- water-solvated [Ba(HO2)(OH)(H2O)5] complex, capped trigonal prismatic, singlet, ligand bound by 1 OH, protonated at coordinated O; ligand, in any protonation state: peroxide: B3LYP-D4/C-PCM with 12 explicit outer waters (remark: a species may have a lower form) mean bond length from Ba to the ligand's OH 2.869 Å, ⟨r(Ba–OOH)⟩ 2.638 Å, mean Ba–O(water) bond distance 2.844 Å, number of H-bonds donated by the solute to the outer waters 10, number of H-bonds accepted from outer-shell waters 7